Compound, Space group, System, Method, Remark, Result
NaSb4I12Br7Cl24, P1, -, DD-r²SCANH with spin-orbit coupling, -, computed E_gap 1.70 eV
boron monoselenide, R3̄m, -, HSE06+D3, -, V/N 15.4 Å3/atom
SrNb₂Se₄ (101) surface, P2₁/m, -, r²SCAN+rVV10, -, specific surface energy 0.68 J m⁻²
NdB₃C₃ (111) surface, Pm3̄n, -, r2SCAN meta-GGA, 4f levels left out, VBM depth below vacuum 3.24 eV
Y₂Al₂C₃, R3̄m, temperature: 300, "Boltzmann equation in PET-MAD, on a structure that the potential relaxed and DFT didn't", without scattering by electrons, "mean lattice thermal conductivity κL at 300 K (BTE, machine learning potential) 19.03 W/m·K; MLIP-BTE lattice thermal conductivity κL in the best-conducting direction at 300 K 22.56 W/m·K; lowest principal lattice thermal conductivity (LTC) at 300 K from a phonon BTE calculation with a machine learning potential (MLP) 11.98 W/m·K; lattice thermal conductivity anisotropy ratio κ_max/κ_min at 300 K (BTE, machine-learned potential) 1.88; Tr(κL)/3 of the isotope-pure crystal at 300 K from the phonon Boltzmann equation with an ML interatomic potential 19.05 W/m·K; BTE-calculated a-axis lattice thermal conductivity κL at T = 300 K using a machine learning potential (MLP) 22.56 W/m·K"
BaMg₂Si₂ (112) surface, I4/mmm, -, r2SCAN meta-GGA, -, specific surface energy 0.83 J m⁻²
AgNiO2, Pmmn, -, r2SCAN meta-GGA, -, enthalpy of formation -0.72 eV per atom
Sr₄In (100) surface, P2₁/c, -, RPBE, -, N adsorption energy (RPBE) -1.22 eV
Nb₂Se₃, P6₃/mmc, -, r²SCAN+rVV10, -, E_coh 5.24 eV per atom; density of states at the Fermi level 0.273 per eV per atom
CaSn (010) surface, Cmcm, -, DFT (PBEsol), -, work function Φ 2.59 eV
LiCu₂TaTe₄, P4̄2m, -, r²SCAN+rVV10, -, magnetic moment per atom 0.00 Bohr magnetons per atom
MoFeSi₂ (100) surface, P2₁, slab: large, RPBE, -, H adsorption energy (RPBE) -0.19 eV; N adsorption energy (RPBE) -0.19 eV; difference in energy of adsorption (H minus N) at the GGA-RPBE level 0.00 eV